Crystal	Symmetry	Case	Method	Remark	Result
Hf2Zr2NbN5	Imm2	(010) surface, 9.0 Å film	HSE06	doubtful: it includes the strain energy of another functional's geometry	specific surface energy 1.45 J/m^2
Co3Ni3GeSi5	Pmm2	-	revTPSS	-	density of electronic states g(E) within roughly 0.4 eV on either side of the Fermi level 0.369 states/eV per atom; degree of spin polarisation around EF -26.58 %; largest local magnetic moment (spin contribution) 0.540 Bohr magnetons
B2 VRu	-	indium on the vanadium site (In_V), dopant: In, 6.25%	r²SCAN	-	lattice parameter a 3.001 Å; average distance from the dopant site to its 8 nearest neighbors 2.697 Å; per-atom volume change ΔV/V0 1.560 %
Ti2AgAl3	C2/m	copper on the silver site (Cu_Ag), 1/6 substitution	HSE06	-	density of electronic states g(E) within roughly 0.4 eV on either side of the Fermi level 0.329 states/eV per atom
ScZrN2	R-3m	(11-20) slab, d_slab = 6.4 Å	HSE06	-	calculated energy band gap 0.00 eV
Rb4SeTe	R-3m	-	HSE06	-	calculated lowest direct bandgap 2.657 eV
Cd4SeSPo2	I-4	-	HSE06	-	calculated energy band gap 0.67 eV
Li2CuO2	C2/m	nitrogen on the oxygen site (N_O), 1/12 substitution	r²SCAN	-	lattice parameter a 6.404 Å; lattice parameter b 2.809 Å; lattice parameter c 5.259 Å; average distance from the dopant site to its 6 nearest neighbors 1.984 Å; per-atom volume change ΔV/V0 0.754 %
Sc2HfB6	P6/mmm	(10-10) slab, d_slab = 9.4 Å	r²SCAN	-	specific surface energy 3.15 J/m^2
VPd2	Immm	(100) slab, d_slab = 6.7 Å	MEAM (force field)	-	specific surface energy 2.24 J/m^2
PtSTe	Cm	-	r2SCAN+D3(BJ)	-	average distance d_avg from Te to the 3 nearest atoms 2.666 Å
PtPdSi	Pnma	neutral palladium-on-platinum antisite (Pd_Pt), 24-atom simulation cell	HSE06	-	density of electronic states g(E) within roughly 0.4 eV on either side of the Fermi level 0.145 states/eV per atom
CaIn2Bi2	P6_3/mmc	tantalum on the calcium site (Ta_Ca), 1/6 substitution	PBEsol	doubtful: the moment doesn't fit the electron count, so bands are partly filled on this k-mesh	total spin moment per cell 1.182 Bohr magnetons; largest local magnetic moment (spin contribution) 0.531 Bohr magnetons
Ag2HgSiSe3Te	Cm	-	HISS+SOC	-	calculated energy band gap 1.11 eV
SrInClBr2	P2_1/m	-	HSE12+SOC	-	effective mass of electrons 0.86 mₑ
PtAu5Cu6	Immm	-	PBEsol	-	average volume per atom 14.0 Å³ per atom
SrSnS2	P2_1/m	(100) slab, d_slab = 8.4 Å	r²SCAN	-	specific surface energy 0.42 J/m^2
SrYAuSe3	-	(010) film, about 8 Å thick (on the ordered crystal's own axes)	HSE06	-	IP 6.13 eV
YSc2N3	P4/nmm	(001) slab, d_slab = 13.8 Å	HSE06	-	specific surface energy 0.79 J/m^2
V7Al	R-3m	-	r²SCAN	-	density of electronic states g(E) within roughly 0.4 eV on either side of the Fermi level 1.258 states/eV per atom
Sr2Fe3O3Se2	Pbam	arsenic on the selenium site (As_Se), 1/8 substitution	WC	doubtful: it includes the strain energy of another functional's geometry	substitution energy 1.21 eV
YScTa2O8	P2	-	mBJ	doubtful	hole eff. mass (directional harmonic avg.) 3.382 mₑ
Ta2W3	Fmmm	-	PET-MAD-S 1.6 (machine-learned potential)	-	average volume per atom 16.7 Å³ per atom
Pd2InGa	P4/mmm	silicon on the indium site (Si_In), 1/8 substitution	HSE06	-	substitution energy 1.13 eV